formula & space group & system & observed & method & remark & result \\
\hline
TiTa4Fe5 & P4/mmm & biaxially strained by -2.4% in the (001) plane & - & PBEsol & - & a 2.933 angstrom; lattice constant c 15.47 angstrom; density 13.12 g/cm^3; average nearest-neighbor distance ⟨dNN⟩ 2.580 angstrom; distance from iron to the closest atom in its first coordination shell 2.537 angstrom; maximum distance from Fe to its first-shell neighbors 3.130 angstrom \\
Ge2BiSc3Te8 & Pm & - & - & r²SCAN+rVV10 & - & a 7.209 angstrom; b 4.135 angstrom; lattice constant c 14.49 angstrom; density 5.885 g/cm^3; average nearest-neighbor distance ⟨dNN⟩ 2.877 angstrom; conventional unit cell angle β 99.45 ° \\
CoNi6Sb & P4/mmm & - & - & r²SCAN & - & a 3.605 angstrom; lattice constant c 7.166 angstrom; density 9.501 g/cm^3; average nearest-neighbor distance ⟨dNN⟩ 2.486 angstrom; distance from nickel to the closest atom in its first coordination shell 2.464 angstrom; maximum distance from Ni to its first-shell neighbors 2.621 angstrom \\
ordered Ba0.5Sr0.5SnF6 & R-3m & - & - & PBEsol & - & a 7.387 angstrom; lattice constant c 14.57 angstrom; density 4.995 g/cm^3; average nearest-neighbor distance ⟨dNN⟩ 2.069 angstrom \\
Fe3Cu & P6_3/mmc & - & - & PBEsol & - & a 4.958 angstrom; lattice constant c 4.031 angstrom; density 8.944 g/cm^3; average nearest-neighbor distance ⟨dNN⟩ 2.415 angstrom \\
MnPd5As & P4/mmm & biaxially strained by -2% in the (001) plane & - & PBEsol & not the ground state & a 3.854 angstrom; lattice constant c 7.029 angstrom; density 10.53 g/cm^3; average nearest-neighbor distance ⟨dNN⟩ 2.544 angstrom; distance from palladium to the closest atom in its first coordination shell 2.471 angstrom; maximum distance from Pd to its first-shell neighbors 3.093 angstrom \\
HfNiGa & P-62m & biaxially strained by +1.5% in the (0001) plane & - & r²SCAN & - & a 6.918 angstrom; lattice constant c 3.325 angstrom; density 11.10 g/cm^3; average nearest-neighbor distance ⟨dNN⟩ 2.565 angstrom; distance from nickel to the closest atom in its first coordination shell 2.462 angstrom; maximum distance from Ni to its first-shell neighbors 2.767 angstrom \\
Ti3Co2Au3 & P-62m & - & - & r²SCAN & - & a 6.835 angstrom; lattice constant c 2.952 angstrom; density 11.85 g/cm^3; average nearest-neighbor distance ⟨dNN⟩ 2.578 angstrom; distance from cobalt to the closest atom in its first coordination shell 2.523 angstrom; maximum distance from Co to its first-shell neighbors 2.952 angstrom \\
CaHfN2 & R-3m & R-3m ordered phase & - & r²SCAN & - & a 3.274 angstrom; lattice constant c 16.76 angstrom; density 7.895 g/cm^3; average nearest-neighbor distance ⟨dNN⟩ 2.293 angstrom \\
Nb4ZrFe5 & P4/mmm & at 6 GPa & - & r²SCAN & - & a 3.061 angstrom; density 8.536 g/cm^3; average nearest-neighbor distance ⟨dNN⟩ 2.635 angstrom; Nb-site bond length averaged over the 8 nearest neighbours 2.635 angstrom \\
MgHgZnTe3 & Imm2 & - & - & HSE06 & - & a 4.507 angstrom; b 4.519 angstrom; lattice constant c 19.21 angstrom; density 5.712 g/cm^3; average nearest-neighbor distance ⟨dNN⟩ 2.742 angstrom; distance from magnesium to the closest atom in its first coordination shell 2.780 angstrom \\
RhSn2 & Cmce & biaxially strained by +1% in the (010) plane & unstrained RhSn2 (CoGe2 type): density = 9.39 g/cm³ (low-temperature form) & r²SCAN & - & a 12.43 angstrom; b 6.280 angstrom; lattice constant c 6.381 angstrom; density 9.076 g/cm^3; average nearest-neighbor distance ⟨dNN⟩ 2.769 angstrom; distance from rhodium to the closest atom in its first coordination shell 2.766 angstrom \\
Ge7Si6C3 & R3m & - & - & r²SCAN & - & a 3.648 angstrom; lattice constant c 72.74 angstrom; density 4.237 g/cm^3; average nearest-neighbor distance ⟨dNN⟩ 2.175 angstrom; distance from carbon to the closest atom in its first coordination shell 1.987 angstrom; maximum distance from C to its first-shell neighbors 2.189 angstrom \\
Pb4SnS2Se3 & R-3m & biaxially strained by +2% in the (0001) plane & - & r²SCAN & - & a 4.375 angstrom; lattice constant c 51.45 angstrom; density 7.293 g/cm^3; average nearest-neighbor distance ⟨dNN⟩ 3.032 angstrom; distance from lead to the closest atom in its first coordination shell 3.018 angstrom; maximum distance from Pb to its first-shell neighbors 3.099 angstrom \\
BeHg3S4 & R3m & - & - & HSE06 & - & a 3.985 angstrom; lattice constant c 40.06 angstrom; density 6.682 g/cm^3; average nearest-neighbor distance ⟨dNN⟩ 2.366 angstrom \\
Zn3Se2Te & P3m1 & - & - & HSE06 & - & a 4.136 angstrom; lattice constant c 10.13 angstrom; density 5.330 g/cm^3; average nearest-neighbor distance ⟨dNN⟩ 2.494 angstrom \\
LaCrC2 & Amm2 & - & - & PBEsol & - & a 4.084 angstrom; b 4.649 angstrom; lattice constant c 5.954 angstrom; density 6.313 g/cm^3; average nearest-neighbor distance ⟨dNN⟩ 1.875 angstrom; distance from carbon to the closest atom in its first coordination shell 1.440 angstrom \\
V8N & P4_2/mnm & - & - & PBEsol & - & a 8.617 angstrom; lattice constant c 2.938 angstrom; density 6.417 g/cm^3; average nearest-neighbor distance ⟨dNN⟩ 2.181 angstrom \\
CuPt-ordered GaP0.5As0.5 & R3m & external pressure of 2 GPa & - & r²SCAN & - & a 3.898 angstrom; lattice constant c 19.11 angstrom; density 4.861 g/cm^3; average nearest-neighbor distance ⟨dNN⟩ 2.365 angstrom; distance from arsenic to the closest atom in its first coordination shell 2.405 angstrom; maximum distance from As to its first-shell neighbors 2.432 angstrom \\
Ca5Pt4 & C2/m & biaxially strained by +1.5% in the (001) plane & - & r²SCAN & - & a 10.76 angstrom; b 4.382 angstrom; lattice constant c 10.08 angstrom; density 7.447 g/cm^3; average nearest-neighbor distance ⟨dNN⟩ 2.836 angstrom; distance from calcium to the closest atom in its first coordination shell 2.849 angstrom \\
RuCu3Al3 & R3m & +1% uniaxial strain along [11-20] & - & r²SCAN & - & a 2.755 angstrom; lattice constant c 42.46 angstrom; density 6.599 g/cm^3; average nearest-neighbor distance ⟨dNN⟩ 2.558 angstrom; distance from ruthenium to the closest atom in its first coordination shell 2.560 angstrom; maximum distance from Ru to its first-shell neighbors 2.789 angstrom \\
ZnSiP2 (zinc silicon diphosphide) & Pna2_1 & +0.75% [100] uniaxial strain & unstrained ZnSiP2 (chalcopyrite, I-42d): density = 3.35 g/cm³ (pycnometric) & HSE06 & - & a 6.515 angstrom; b 7.579 angstrom; lattice constant c 6.202 angstrom; density 3.371 g/cm^3; average nearest-neighbor distance ⟨dNN⟩ 2.275 angstrom; distance from silicon to the closest atom in its first coordination shell 2.235 angstrom \\
GeTiO3 & P4mm & - & - & HSE06 & - & a 3.721 angstrom; lattice constant c 4.623 angstrom; density 4.370 g/cm^3; average nearest-neighbor distance ⟨dNN⟩ 1.896 angstrom; distance from titanium to the closest atom in its first coordination shell 1.677 angstrom; maximum distance from Ti to its first-shell neighbors 1.677 angstrom \\
ordered InZr0.5Ti0.5F5 & C2/m & - & - & PBEsol & - & a 10.16 angstrom; b 7.687 angstrom; lattice constant c 7.983 angstrom; density 3.413 g/cm^3; average nearest-neighbor distance ⟨dNN⟩ 2.010 angstrom; conventional unit cell angle β 119.3 ° \\